{"compound": "Li2AgAsSeS3", "space_group": "Cm", "method": "PET-MAD-S 1.6 (machine-learned potential)", "transverse speed of sound in a polycrystal [km/s]": 1.985, "elastic Debye temperature [K]": 238.1}
{"compound": "CaPb3Cu4As4F4", "space_group": "I4mm", "method": "PET-MAD-S 1.6 (machine-learned potential)", "transverse speed of sound in a polycrystal [km/s]": 1.600, "elastic Debye temperature [K]": 205.5}
{"compound": "Ir10CoAu", "space_group": "C2/m, #12", "method": "PET-OMat-S (machine-learned potential)", "transverse speed of sound in a polycrystal [km/s]": 2.748, "elastic Debye temperature [K]": 373.3}
{"compound": "ZrTaCo3Ni", "space_group": "R3m, #160", "method": "EAM (force field)", "transverse speed of sound in a polycrystal [km/s]": 2.523, "elastic Debye temperature [K]": 354.9}
{"compound": "CoPtB2", "space_group": "C2/m", "method": "DFT (PBEsol)", "transverse speed of sound in a polycrystal [km/s]": 2.301, "elastic Debye temperature [K]": 370.8}
{"compound": "BeZnTe2", "space_group": "Cm, #8", "method": "DFT (PBEsol)", "transverse speed of sound in a polycrystal [km/s]": 2.375, "elastic Debye temperature [K]": 269.6}
{"compound": "Mn3Fe6Si2Ge", "space_group": "Immm", "method": "PET-OMat-S (machine-learned potential)", "transverse speed of sound in a polycrystal [km/s]": 3.876, "elastic Debye temperature [K]": 578.6}
{"compound": "ordered Ru5Si0.5Ge0.5", "space_group": "C2/m, #12", "method": "PET-MAD-S 1.6 (machine-learned potential)", "transverse speed of sound in a polycrystal [km/s]": 3.034, "elastic Debye temperature [K]": 423.7}
{"compound": "Ca2Sn2SeS3", "space_group": "I4/mmm, #139", "method": "PET-MAD-S 1.6+D3(BJ) (machine-learned potential)", "transverse speed of sound in a polycrystal [km/s]": 2.689, "elastic Debye temperature [K]": 307.7}
{"compound": "La4AlInO", "space_group": "I4mm, #107", "method": "DFT (r2SCAN)", "transverse speed of sound in a polycrystal [km/s]": 2.088, "elastic Debye temperature [K]": 223.9}
{"compound": "CdGaNO", "space_group": "Pca2_1, #29", "method": "DFT (PBEsol)", "transverse speed of sound in a polycrystal [km/s]": 2.769, "elastic Debye temperature [K]": 390.4}
{"compound": "Rb2TiBr2Cl4", "space_group": "I4/mmm, #139", "method": "DFT (PBEsol)", "transverse speed of sound in a polycrystal [km/s]": 1.458, "elastic Debye temperature [K]": 158.6}
{"compound": "Hf4TiW", "space_group": "Amm2, #38", "method": "PET-MAD-S 1.6 (machine-learned potential)", "transverse speed of sound in a polycrystal [km/s]": 1.919, "elastic Debye temperature [K]": 233.7}
{"compound": "ordered Zn0.375Cd0.625S", "space_group": "Cm, #8", "method": "MACE-MPA-0 (machine-learned potential)", "transverse speed of sound in a polycrystal [km/s]": 2.148, "elastic Debye temperature [K]": 249.5}
{"compound": "Ba2SrTi2O7", "space_group": "Cmmm", "method": "rigid-ion Morse (force field)", "transverse speed of sound in a polycrystal [km/s]": 3.180, "elastic Debye temperature [K]": 440.0}
{"compound": "Ir2Pd2Co3NiSi4", "space_group": "Fmm2, #42", "method": "DFT (r2SCAN)", "transverse speed of sound in a polycrystal [km/s]": 2.762, "elastic Debye temperature [K]": 400.0}
{"compound": "CoPd4Al5", "space_group": "P4/mmm, #123", "method": "DFT (PBEsol)", "transverse speed of sound in a polycrystal [km/s]": 2.633, "elastic Debye temperature [K]": 370.4}
{"compound": "VW3B8", "space_group": "P6/mmm, #191", "method": "DFT (PBEsol)", "transverse speed of sound in a polycrystal [km/s]": 3.860, "elastic Debye temperature [K]": 629.0}
{"compound": "RbNaPtC6N6", "space_group": "P312, #149", "method": "SevenNet-l3i5+D3(BJ) (machine-learned potential)", "transverse speed of sound in a polycrystal [km/s]": 1.536, "elastic Debye temperature [K]": 189.6}
{"compound": "Ag4Hg2Sn2Se7S", "space_group": "Pm, #6", "method": "SevenNet-0 (machine-learned potential)", "transverse speed of sound in a polycrystal [km/s]": 1.180, "elastic Debye temperature [K]": 129.9}
{"compound": "Sr5PbTe6", "space_group": "P-31m, #162", "method": "DFT (r2SCAN)", "transverse speed of sound in a polycrystal [km/s]": 2.004, "elastic Debye temperature [K]": 197.5}